First-principles data

* (001)-oriented tetragonal CrPd6Te2 surface [I4mm]: r²SCAN surface energy 0.37 J/m²